DFT results

Compound; Space group; System; Method; Remark; Energy per atom referenced to the Cm-ordered phase with 54% unlike pairs [meV atom⁻¹]
InAl2GaAs3Sb; P1; P1 order with 58% unlike pairs; r²SCAN+D3(BJ); doubtful: it includes the strain energy of another functional's geometry; 0.605
YSc2AlN4; Cm; 46% unlike-species pairs, Cm ordering; DFT (PBEsol); -; 24.28